DFT results

Task: estimate the transition-state theory on rev-vdW-DF2//r2SCAN+rVV10 result for the reaction C2H5S2* + H* → ethanedithiol at a full inhibitor layer of 1,2-ethanedithiol (bound by ethanedithiol + OH* → C2H5S2* + H2O; 3.3 per nm²) on amorphous HfO2 with 6.7 OH per nm² (1.19 nm² cell) (remark: r2SCAN+rVV10 missed its lab check on layers' densities and losses; one patch of a glass that a learned potential made; the loss may only thin the layer).
Answer: log10 of the site-normalised net rate (s⁻¹) at 150 °C, parallel reactions not considered 0.7, log10 of the site-normalised net rate (s⁻¹) at 250 °C, parallel reactions not considered 4.0, log10 of the site-normalised net rate (s⁻¹) at 350 °C, parallel reactions not considered 6.3 and log10 of the site-normalised net rate (s⁻¹) at 450 °C, parallel reactions not considered 7.8

Q: What does transition-state theory on ωB97M-V//r2SCAN+rVV10 give for the reaction C7H5O2* + H* → PhCOOH at a full inhibitor layer of benzoic acid (bound by PhCOOH + OH* → C7H5O2* + H2O; 3.4 per nm²) on amorphous SiO2 with 4.1 OH per nm² (1.45 nm² cell) (remark: r2SCAN+rVV10 missed its lab check on layers' densities and losses; an unconfirmed saddle; one patch of a glass that a learned potential made; the slab has a lower form; with estimated vibrations)?
A: The Arrhenius activation energy in the forward direction at 250 °C is 0.86 eV, the decadic logarithm of the rate constant for the forward step in s⁻¹ at 250 °C is 5.1 and the log10(k_−1/s⁻¹) for the reverse step at 250 °C is 11.7.

Q: What does r2SCAN+rVV10 give for the reaction AlH3(NMe3) → AlH3* + NMe3* (AlH3(NMe3) = trihydrido(trimethylamine)aluminium) on clean TiN (100) facet (A = 1.16 nm² per cell) (remark: not checked against measurements)?
A: The energy of the adsorbed products relative to the separated reactants is -2.36 eV.

Q: What does optB88-vdW//r2SCAN+rVV10 give for HfCl4 adsorbed on a full inhibitor layer of pinacolborane (bound by HBpin → BC6H12O2* + ½ H2; 2.7 per nm²), less one molecule per cell, on clean (110) facet of W (A = 1.48 nm² per cell) (remark: not checked against measurements; the inhibitors move aside, over an unknown barrier)?
A: The molecular adsorption energy (negative if bound) is -2.80 eV.

Q: What does transition-state theory on rev-vdW-DF2//r2SCAN+rVV10 give for the reaction RuO4 → RuO3* + O* at a full inhibitor layer of (dimethylamino)dimethyl(octyl)silane (bound by SiMe2(nOct)(NMe2) → SiC12H28N* + ½ H2; 1.9 per nm²) on bare Ru(0001) (1.57 nm² cell, gas at 10 Pa) (remark: not checked against measurements; an unconfirmed saddle; its electronic state is in doubt; with estimated vibrations)?
A: The log10(k_−1/s⁻¹) for the reverse step at 250 °C is 12.0.

Task: estimate the transition-state theory on optB88-vdW//r2SCAN+rVV10 result for the reaction [CH3O3S]* + Ru(tmm)(CO)3 → [CH3O3S]Ru(tmm)(CO)2* + CO (Ru(tmm)(CO)3 = tricarbonyl(trimethylenemethane)ruthenium) at a full inhibitor layer of methanesulfonic acid (bound by MeSO3H → CH3SO3* + ½ H2; 5.4 per nm²), less one molecule per cell, on bare Cu(111) (1.48 nm² cell, gas at 10 Pa) (remark: not checked against measurements; the reference layer relaxed to a lower form; with estimated vibrations).
Answer: lg(k/s⁻¹) for the reaction starting from the adsorbed state, 250 °C -3.8, −kB d ln k_des/d(1/T) of the gaseous product at 250 °C 0.35 eV, base-10 logarithm of the product desorption rate constant in s⁻¹ at 250 °C 11.1 and log10 of the reaction probability at 250 °C -15.2

Task: estimate the r2SCAN+rVV10 result for the reaction O-H* + Ti(NMe2)4 → O-Ti(NMe2)3* + HNMe2 (Ti(NMe2)4 = tetrakis(dimethylamido)titanium) on OH-terminated disordered RuO2 layer on Ru(0001) at 3.8 OH/nm², modelling native ruthenium oxide (A = 1.57 nm² per cell) (remark: a structure isn't fully relaxed; one patch of a glass that a learned potential made).
Answer: H–N separation at the saddle point for the bond that forms 1.52 Å, Ti–O separation at the saddle point for the bond that forms 1.96 Å, dTS(O–H) of the bond cleaved in the reaction 1.10 Å, dTS(Ti–N) of the bond cleaved in the reaction 2.07 Å, lower bound on the imaginary frequency of the transition state 578 1/cm and zero-point vibrational energy (ZPVE) correction to the transition-state energy vs separated reactants 0.09 eV